| Formula | Symmetry | System | Functional | Remark | Result |
|---|---|---|---|---|---|
| GaCoFe | I4mm | - | r2SCAN meta-GGA | - | average DOS within approximately ±0.4 eV of the Fermi level 0.582 states/eV per atom; near-EF spin polarization -53.44 %; max. atomic spin moment ms 2.847 Bohr magnetons |
| In2ZnGeN4(100) | I-42m | 11.9 Å film | DFT-LDA | - | workfunction 6.0 eV |
| Ni3TlO6(010) | C2/m | 12.7 Å film | r2SCAN meta-GGA | - | max. atomic spin moment ms 0.809 Bohr magnetons |
| CrWB2(110) | I41md | 6.4 Å film | MS1 | - | workfunction 4.8 eV |
| Al3Sc4N7 | R3m | C substituting for N (site 2 of 7), 14.3% C | HSE06 hybrid DFT | - | computed gap between the highest occupied and lowest unoccupied levels 0.000 eV |
| Ir3Ta2Mg2 | R-3m | neutral Ir vacancy defect (11-fold site), 28-atom cell | r2SCAN meta-GGA | - | average DOS within approximately ±0.4 eV of the Fermi level 0.394 states/eV per atom |
| Al2Pt7CaBa2 | R-3m | neutral Pt on the Al site, 48-atom cell | r2SCAN+rVV10 | - | average DOS within approximately ±0.4 eV of the Fermi level 0.390 states/eV per atom |
| AlGa3PAs3 | Pmm2 | Si substituting for Al, 1 in 4 | DFT-LDA | doubtful: it includes the strain energy of another functional's geometry | substitutional energy 1.9 eV |
| Cu6AgNi | Pm | neutral Cu vacancy defect (next to 4 Ag, 6 Cu and 2 Ni), 32-atom cell | DFT (PBEsol) | - | average DOS within approximately ±0.4 eV of the Fermi level 0.472 states/eV per atom |
| Ca5Ag | C2/m | (010) surface, 7.7 Å film | HSE06 hybrid DFT | doubtful: it includes the strain energy of another functional's geometry | E_surf 0.5 J m-2 |
| AgPtRu2 | R3m | - | BEEF-vdW | - | average DOS within approximately ±0.2 eV of the Fermi level 0.883 states/eV per atom; average band velocity magnitude at EF 4.730 10⁵ m/s |
| Zn3Ta(0001) | P63/mmc | 6.7 Å film | optB86b-vdW | - | workfunction 4.5 eV |
| Cs3TeO3F3 | R3 | Cl substituting for F, 1 in 9 | SevenNet-0+D3(BJ) (machine-learned potential) | - | substitutional energy 1.8 eV |
| Ga6P3As2Sb | Pmm2 | neutral Ga vacancy defect (site 1 of 6), 24-atom cell | r2SCAN meta-GGA | - | avg. 1NN radial relaxation around the defect (+ outward, − inward) -0.121 angstrom; greatest distance moved by any host atom 0.132 angstrom |
| tungsten phosphide | P-6m2 | - | mBEEF | - | average DOS within approximately ±0.4 eV of the Fermi level 0.377 states/eV per atom |
| Pt7ZnSc4 | P1 | close pair | r2SCAN meta-GGA | doubtful | defect–defect interaction energy (negative if attractive) 0.466 eV |